First-principles data

## BeN3Br in P21/c, no. 14
r²SCAN results
total magnetic moment per atom: 0.0 μB per atom

## Sc3RhO6 in R3
r²SCAN+rVV10 results
total magnetic moment per atom: 0.0 μB per atom

## ordered K0.5Na0.5Bi in P4/mmm, no. 123
r²SCAN+rVV10 results
ΔH_f: -0.4 eV per atom

## W2InRbO8 in P-3m1, no. 164
HSE06 results
ΔH_f: -2.1 eV per atom